Simulation summary

formula & system & method & remark & share of the named motion in the band [%] \\
\hline
amorphous SiO$_2$ with 4.1 OH/nm² & band of the rock of CH3 bonded to Si (mixed with the antisymmetric Si-C stretch of CH3 bonded to Si; motion of the slab's own bonds; the 3rd highest in wavenumber of 3 such; 3 modes per cell) at the reacting site after the step O-H* + SiMe3Cl → O-SiMe3* + HCl, cell area 1.5 nm² & r²SCAN+rVV10 & one small patch, and a learned potential made the glass; the product may have lower forms; less sure, as it couples to atoms that were held & 46 \\